Q: What does PBE+D3(BJ) give for P substituting for O (next to 3 W) in WVO4 (space group P-6m2) (1 in 16)?
A: The substitution energy is 4.19 eV.

Q: What does revPBE give for Co₂FeVN (space group Pmmm, #47)?
A: The net magnetic moment is 0.61 μB per atom.

Task: estimate the SevenNet-0+D3(BJ) (machine-learned potential) result for AlGaInP₃ (space group Cm, #8).
Answer: formation energy -0.39 eV per atom

Task: estimate the DFT (PBE) result for RuTiBa₂O₆ (space group P4/mmm, #123).
Answer: computed band gap 0.00 eV